Simulation summary

Ru(0001) with 1 ML of H in fcc sites, C atom (in a molecule with no bond to the surface; bonded to 3 H and C; one of 3 alike) of intact adsorbed GaEt3, at a coverage of 0.99/nm² / r²SCAN+rVV10 / shortest bond length C-H: 1.09 Å / longest bond length C-H: 1.10 Å / bond length C-C: 1.53 Å / height above the adsorbate-free surface's top heavy atom: 3.9 Å
hydroxylated α-Al2O3(0001), with 15.3 bridging OH per nm², C atom (bonded to 3 H and N; one of 2 alike) of intact adsorbed AlH3(NEtMe2), coverage 0.73 per nm² / r²SCAN+rVV10 / shortest bond length C-H: 1.09 Å / longest bond length C-H: 1.10 Å / bond length C-N: 1.47 Å / height above the adsorbate-free surface's top heavy atom: 4.8 Å
pristine AlN(10-10), C atom (in C6H14N; bonded to 3 H and C; C-C 1.53 Å; one of 2 alike) of the adsorbed product of the step SiH3(NiPr2) → SiH3* + NiPr2*, at a coverage of 1.08/nm² / r²SCAN+rVV10 (remark: the product may have lower forms) / shortest bond length C-H: 1.09 Å / longest bond length C-H: 1.11 Å / height above the adsorbate-free surface's top heavy atom: 2.1 Å
uncovered (111) face of rhodium, C atom (bonded to 3 H and Si; one of 2 alike) of intact adsorbed SiMe2Cl2, at a coverage of 1.01/nm² / r²SCAN+rVV10 (remark: at best metastable, as a reacted form is lower) / shortest bond length C-H: 1.09 Å / longest bond length C-H: 1.10 Å / bond length C-Si: 1.84 Å / height above the adsorbate-free surface's top heavy atom: 3.5 Å
Ge(100)-(2×1) slab with one OH at the same end of every dimer in a row and one H at the opposite end, C atom (in C8H24N4Ta; bonded to 3 H and N; one of 8 alike) of the adsorbed product of the step O-H* + Ta(NMe2)5 → O-Ta(NMe2)4* + HNMe2, at a coverage of 0.78/nm² / r²SCAN+rVV10 (remark: the product may have lower forms) / shortest bond length C-H: 1.09 Å / longest bond length C-H: 1.10 Å / bond length C-N: 1.45 Å / height above the adsorbate-free surface's top heavy atom: 3.1 Å
bare β-Si3N4(10-10), C atom (in C5H7O2; bonded to 3 H and C; one of 2 alike) of reacted acetylacetone (enol) (split into C5H7O2 (on Si) and H (on N)), coverage 0.76 per nm² / r²SCAN+rVV10 (remark: other products may be lower) / shortest bond length C-H: 1.09 Å / longest bond length C-H: 1.12 Å / bond length C-C: 1.47 Å / height above the adsorbate-free surface's top heavy atom: 2.9 Å